Hf8Ru3Pd (P4/mmm) by r²SCAN => C33 207.9 GPa, C44 72.69 GPa, ν (Hill average) 0.293, vL (polycrystal) 4.292 km/s, transverse acoustic velocity vT in polycrystalline form 2.324 km/s, elastic Debye temperature θD 291.2 K
CaNiGa6 (P4/mmm) by HSE06 => C33 139.2 GPa, C44 28.57 GPa, ν (Hill average) 0.295, vL (polycrystal) 4.504 km/s, transverse acoustic velocity vT in polycrystalline form 2.430 km/s, elastic Debye temperature θD 308.8 K
WB (I41/amd), on the lattice of MnB by r²SCAN => C33 1472 GPa, C44 461.1 GPa, ν (Hill average) 0.279, vL (polycrystal) 8.316 km/s, transverse acoustic velocity vT in polycrystalline form 4.602 km/s, elastic Debye temperature θD 751.1 K
MgSc2Rh (P4/mmm) by r²SCAN => C33 67.97 GPa, C44 53.57 GPa, ν (Hill average) 0.317, vL (polycrystal) 4.966 km/s, transverse acoustic velocity vT in polycrystalline form 2.573 km/s, elastic Debye temperature θD 315.6 K
Co4ZnIn3 (P4/mmm) by PBEsol => C33 214.1 GPa, C44 99.58 GPa, ν (Hill average) 0.313, vL (polycrystal) 5.092 km/s, transverse acoustic velocity vT in polycrystalline form 2.659 km/s, elastic Debye temperature θD 370.2 K
AgNi3Al4 (P4/mmm) by r²SCAN => C33 204.1 GPa, C44 109.6 GPa, ν (Hill average) 0.310, vL (polycrystal) 6.258 km/s, transverse acoustic velocity vT in polycrystalline form 3.285 km/s, elastic Debye temperature θD 468.0 K
Ni2AuIn2 (P3m1) by PBEsol => C33 261.1 GPa, C44 36.07 GPa, ν (Hill average) 0.347, vL (polycrystal) 4.134 km/s, transverse acoustic velocity vT in polycrystalline form 2.000 km/s, elastic Debye temperature θD 262.5 K
Sn4TeS7 (P3m1) by rVV10 => C33 28.93 GPa, C44 9.16 GPa, ν (Hill average) 0.268
TiSnTaSe6 (P3m1) by rVV10 => C33 45.04 GPa, C44 10.43 GPa, ν (Hill average) 0.266
Zr6SiAs2 (P-62m), on the lattice of Zr6SiSb2 by PBEsol => C33 162.6 GPa, C44 63.62 GPa, ν (Hill average) 0.239, vL (polycrystal) 5.178 km/s, transverse acoustic velocity vT in polycrystalline form 3.032 km/s, elastic Debye temperature θD 362.3 K
Li5CuO2Te (P4/mmm) by PBEsol => C33 78.24 GPa, C44 15.32 GPa, ν (Hill average) 0.304, vL (polycrystal) 4.820 km/s, transverse acoustic velocity vT in polycrystalline form 2.558 km/s, elastic Debye temperature θD 350.8 K
ZrSn2O6 (P-31m) by PBEsol => C33 223.5 GPa, C44 127.1 GPa, ν (Hill average) 0.288, vL (polycrystal) 7.063 km/s, transverse acoustic velocity vT in polycrystalline form 3.851 km/s, elastic Debye temperature θD 554.9 K
Li2SnBr6 (P-31m) by vdW-DF => C33 17.34 GPa, C44 2.22 GPa, ν (Hill average) 0.290
YCoGe (P63/mmc) by PBEsol => C33 92.76 GPa, C44 61.78 GPa, ν (Hill average) 0.328, vL (polycrystal) 4.822 km/s, transverse acoustic velocity vT in polycrystalline form 2.439 km/s, elastic Debye temperature θD 314.1 K
Cr3NiN (P-4m2) by r²SCAN => C33 483.2 GPa, C44 36.32 GPa, ω_max(Γ) of the simulation cell 759.7 cm-1, ν (Hill average) 0.365, vL (polycrystal) 7.325 km/s, transverse acoustic velocity vT in polycrystalline form 3.375 km/s
HgCu8 (I4/mmm) by PBEsol => C33 188.5 GPa, C44 75.30 GPa, ν (Hill average) 0.359, vL (polycrystal) 4.544 km/s, transverse acoustic velocity vT in polycrystalline form 2.133 km/s, elastic Debye temperature θD 309.6 K